Simulation summary

According to r2SCAN meta-GGA, Pt3Sn4 in C2/m has a formation energy of -0.5 eV/atom. At the r2SCAN meta-GGA level, the Mo-Ir-Pt compound Mo4IrPt3 in Amm2, No. 38 shows an electron-phonon resistivity at 300 K of 16 uOhm cm. According to r2SCAN meta-GGA, CaSrSi in F-43m has a D_calc of 2.546 g/cc, a mean NN distance of 3.207 Å, a cell length a of 7.407 Å and an average Sr-site bond length (4 nearest neighbors) of 3.207 Å. According to rVV10, BiTeI in C2/m, No. 12 has a softest optical mode frequency at q = 0 (negative if unstable) of 32.26 1/cm. At the DFT (PBEsol) level, CsAcTeSe in R3m, No. 160 (remark: doubtful) shows an orientationally averaged effective hole mass (harmonic average) of 0.658 m_e. According to r2SCAN meta-GGA, the scandium yttrium tantalum oxide ScYTa2O8 in P2, No. 3 has a formation energy of -3.5 eV/atom. At the DFT (PBEsol) level, the sodium cesium niobium oxide Na2CsNbO4 in I-42m, No. 121 (ε_biax = -3% in the (001) plane) shows a static relative permittivity of 6. At the SevenNet-l3i5 (machine-learned potential) level, La4CS2 in Cmmm, No. 65 shows a formation energy of -1.3 eV/atom.